{"formula": "CoAl", "sg": "Pm-3m", "case": "randomly placed interstitial O atoms, 2.8 per 100 lattice sites, begun with parallel moments, atoms at rest, averaged over directions", "xc": "PBEsol + Kubo-Greenwood", "remark": "not checked against measurements; the interstitials may not be on their most stable site; another site could change it twofold or more", "residual resistivity ρ_↑ of the spin channel parallel to the initial magnetic moments [μΩ·cm]": 200, "residual resistivity ρ_↓ of the spin channel antiparallel to the initial magnetic moments [μΩ·cm]": 200}
{"formula": "cubic Ni3Al", "sg": "Pm-3m", "case": "O atoms randomly occupying interstitial sites, 2.9 defects per 100 lattice sites, initialized ferromagnetically, no phonons, orientationally averaged", "xc": "r2SCAN + Kubo-Greenwood on PBEsol geometries", "remark": "not checked against measurements; any ferromagnetism of this host is weak, and may not be real; this functional tends to overestimate metals' moments", "residual resistivity ρ_↑ of the spin channel parallel to the initial magnetic moments [μΩ·cm]": 190, "residual resistivity ρ_↓ of the spin channel antiparallel to the initial magnetic moments [μΩ·cm]": 140}